[HSE06] Tl2Zn3Se2S2 (P-4m2): calculated energy gap = 1.15 eV
[HSE06+D3] Cd2SnS4 (I-4): calculated smallest direct band-gap energy Eg,dir = 2.46 eV, theoretical density = 4.59 g/cm3, formation energy ΔEcp relative to the most competing phases = 42 meV/atom
[our DFT code (PBE)] Cu Σ5(310) STGB with B–Ti co-segregation: grain boundary energy per unit area = -0.924 J/m^2, work of separation = 3.25 J/m^2, grain-boundary expansion eGB = 1.12 Å
[GW (G0W0 from r²SCAN)] SrRuS₂ (#166): calculated energy gap = 1.50 eV
[our DFT code (PBEsol)] Al2O3: α-Al2O3 with 1 C and 1 H added, and 1 Al and 2 O removed, in charge state +2, structure 6e2123: ΔE vs. initial structure = -1.40 eV
[HSE06 defect energies in mass action] WS2, doped with 10^19 cm⁻³ As, grown at 900 °C with anion share 0.1: log10 of the hole concentration in cm⁻³ = 17.96, μ − μ_sat = -0.0276 eV
[r²SCAN+rVV10] LaTiSbO₆ (#149): E_form = -2.89 eV/atom
[VASP (PBEsol)] Si with 1×10¹⁶ cm⁻³ Ga (remark: the next with an even envelope): splitting ΔE to the next level = 0 meV
[our DFT code (PBEsol)] HfO2: monoclinic HfO2 with 1 Al added, and 1 Hf and 2 O removed, in charge state +1, structure 6b77eb: ΔE vs. initial structure = -0.33 eV
[VASP (PBEsol with hybrid band edges)] CuGaSe₂–CuInSe₂ alloy (10% CuInSe₂) doped with Zn to 10^15 cm⁻³, grown at 580 °C, anion share 1, copper share 0.8 and a hydrogen partial pressure of 10^0 bar, with a post-growth anneal at 350 °C: log10 of the hole concentration in cm⁻³ = 17.95, log10(compensating charge concentration [cm^-3]) = 20.03, μ − μ_sat = -1.16 eV
[HSE06] TlAl3P2Se2 (I-4m2): calculated energy gap = 2.19 eV
[r²SCAN] Ca₂GdNbO₆ (#4): E_form = -3.36 eV/atom
[r²SCAN] MoS2: monolayer MoS2 with 1 Mo and 2 S removed, structure bf73ea: ΔE vs. initial structure = -0.71 eV
[r²SCAN+D4] PtS₂ (#14): calculated smallest direct bandgap minus fundamental bandgap of an isolated layer = 0.01 eV, single-layer E_vac − E_VBM (E_vac − EF for a metal) = 5.87 eV, vacuum level difference across the freestanding monolayer = 0.00 eV, calculated band gap shift of the free-standing single layer relative to the bulk = 0.53 eV, isolated-layer net areal moment density m/A = 0 μB per nm²
[r²SCAN] Ba2RhAg (Amm2): E_form = -0.20 eV/atom
[PBE] B2 CoBe: theoretical density = 6.47 g/cm3, cohesion energy = 4.67 eV/atom, density of states at the Fermi energy = 0.91 per eV per atom [observed: density = 6.307 g/cm³ (X-ray density)]
[r²SCAN] YScGaBr (P3m1): volume = 27.4 Å³/atom
[our DFT code (r²SCAN)] SnO, doped with 10^17 cm⁻³ Na, grown at 280 °C with anion share 1: log10 of the hole concentration in cm⁻³ = 19.35, acceptor ionisation energy = 0.0606 eV, log₁₀ solid solubility (cm⁻³) = 19.03, μ − μ_sat = -0.244 eV
[r²SCAN] ScInF6 (R-3): magnetic moment = 0.00 μB/atom
[r²SCAN+rVV10] SbTe₃ (#166): E_form = 0.03 eV/atom
[VASP (PBE+U)] Ba impurity in GaN: Et − Ev = 1.216 eV, nonradiative hole capture barrier = 0.321 eV, log10 hole capture coefficient = -9.07 cm³/s, radiative electron-capture coefficient Cn = 0.0803 10⁻¹³ cm³/s
[PBE] LaZrOs4 (P-3m1): E_form = -0.19 eV/atom
[DD-r²SCANH with spin-orbit coupling] RbTl(BF₄)₂ (#166): calculated energy gap = 9.45 eV
[HSE06] LiGaO₂ (#227): calculated smallest direct band-gap energy Eg,dir = 5.92 eV [observed: LiGaO2 (Pna21): band gap = 5.2 eV]
[r²SCAN+rVV10] Th₅N₆H₂ (#166): calculated energy gap = 2.02 eV
[r²SCAN] Lu₆Ge₄O₁₇ (#13): theoretical density = 7.31 g/cm3, formation energy ΔEcp relative to the most competing phases = 14 meV/atom, cohesion energy = 6.34 eV/atom
[r²SCAN+rVV10] (0001) CaTiBr₆ surface (#149): ionisation energy I at the semilocal level = 7.27 eV, E_vac − E_CBM (semilocal DFT) = 5.53 eV
[VASP (PBEsol)] (Zn, Te) co-doped GaAs–25% AlAs (10^18.6 cm⁻³ Zn, 10^17.55 cm⁻³ Te) annealed at 400 °C after growth at 400 °C in 10^−1 bar of hydrogen at anion share 1 (remark: in holes, at the solubility limit): log10 of the doping limit in cm⁻³ = 19.86
[r²SCAN+rVV10] Hf(HPO₃)₂ (#14): calculated smallest direct band-gap energy Eg,dir = 6.07 eV
[r²SCAN+rVV10] ThCu2Ge2 (I4/mmm), (112) surface: E_vac − EF = 4.40 eV
[B3LYP-D3(BJ) energies with OrbMol vibrations in transition-state theory] methyltris(dimethylamino)silane (400 °C): log₁₀ S (selectivity for oxide) = 7.67
[a fit to the RPA's screening (on r²SCAN's bands)] K2MgCl4 (I4/mmm): inverse screening length = 1.28 Å⁻¹